First-principles data

## Sr4Mg3Zn2, thin (110)-oriented layer, about 8 Å thick (on the ordered crystal's own axes), with Cd for the outermost Zn
HSE results
work function: 2.72 eV

## TaNb2VC2 (space group P3m1), (11-20) face, 6.1 Å film
HISS+SOC results
remark: doubtful
work function: 3.29 eV